First-principles data

Calculations on Cu substituting for Au (6-fold site) in Au2Pb in C2/m (under +2.4% of biaxial strain in the (110) plane, 1 in 24) with DFT (PBEsol) yield a b-axis lattice constant of 5.759 Å.
With DFT (PBE), we obtain for CuZnS2(11-20) in P3m1 (5.6-Å-thick slab) a mean density of states in a window of roughly ±0.2 eV centred on E_F of 0.527 states/eV per atom.
With optB86b-vdW, we obtain for Ge3SnSi2N8 in Pm an electron effective mass m* of 0.30 m_e.
Calculations on SnC2Si5 in Cm with DFT (PBEsol) yield a ΔH_f of 0.19 eV/atom.